First-principles data

Task: estimate the r²SCAN+rVV10 result for triclinic AuBr₆K₂Sb [#1].
Answer: average net Bader charge per K atom 0.86 e, average net Bader charge per Au atom 0.17 e, average net Bader charge per Sb atom 1.40 e and average net Bader charge per Br atom -0.55 e

Q: What does r²SCAN give for rhombohedral P₃Se₄SiY₈ [#166]?
A: The average net Bader charge per Y atom is 1.78 e, the average net Bader charge per Si atom is -2.16 e, the average net Bader charge per P atom is -2.03 e and the average net Bader charge per Se atom is -1.51 e.